Computed values

With r²SCAN, we obtain for AgBiTe2 (silver bismuth ditelluride) [R-3m] (relaxed from P-3m1) (remark: doubtful) a ΔE relative to R-3m of -4.57 meV atom⁻¹.
With PBEsol, we obtain for Mg2RuH6 [Fm-3m] an effective mass of electrons of 0.69 mₑ.
With MS0, we obtain for Zr5IrIn4 [P4/mmm] an electronic DOS in a window of about ±0.2 eV centered on the Fermi energy of 0.655 states/eV per atom.
Calculations on TaCu [Cmcm] with HSE03 yield a V/N of 15 Å³/atom.
Calculations on Pd3In [Pm-3m] (+1.6% [111] uniaxial strain, lateral dimensions fixed) with r²SCAN yield a theoretical bandgap of 0.0 eV.
Calculations on CaYAu2Sn2 [P-3m1] with r²SCAN yield a mass density of 8.695 g/cm^3, a mean distance to the closest neighbouring atom of 2.902 Å, a cell parameter a of 4.701 Å, a c of 7.588 Å and a ⟨d⟩ from the Au site to its 3 NNs of 2.719 Å.
Calculations on Pb2HgS3 [I4/mmm] with r²SCAN yield a theoretical bandgap of 0.0 eV.
Calculations on Sr2GeO2Te2 [C2/m] (P = 3 GPa) with MGGAC yield an effective mass of electrons of 1.46 mₑ.
Calculations on HfTa2Rh3Zn6 [Cmm2] with HSE06 (remark: doubtful: it includes the strain energy of another functional's geometry) yield a heat of formation of -0.4 eV atom⁻¹.
Calculations on Zr4Ti2BSb2 [Amm2] (+2% (100) biaxial strain) with r²SCAN yield an electronic DOS in a window of about ±0.2 eV centered on the Fermi energy of 0.395 states/eV per atom, a strain energy of 10.18 meV atom⁻¹ and an average in-plane stress (tensile positive) of 4.127 GPa.
With HSE06, we obtain for In4GaP4Sb [Imm2] a theoretical bandgap of 0.8 eV.
Calculations on RbBrCl2 [R-3m] (+2% biaxial strain in the (0001) plane) with LDA (remark: doubtful) yield a hole eff. mass (directional harmonic avg.) of 2.307 mₑ.
Calculations on Cu2CdSiTe4 [Aem2] with HSE06 yield a theoretical bandgap of 0.0 eV.
With r2SCAN-L, we obtain for Pt2VS6 [C2/m] (on the lattice of Pt2TaS6) an electronic DOS in a window of about ±0.2 eV centered on the Fermi energy of 0.475 states/eV per atom, an electron spin polarization in an energy window around E_F of 89.76 % and a largest single-site spin moment (m_max) of 1.190 μ_B.
Calculations on Ca3GeO5 [P-43m] (-1% (001) biaxial strain) with vdW-DF2 yield a strain energy of 0.815 meV atom⁻¹ and an average in-plane stress (tensile positive) of -0.819 GPa.
With r²SCAN, we obtain for Zr2VRh3 [Immm] a V/N of 17 Å³/atom.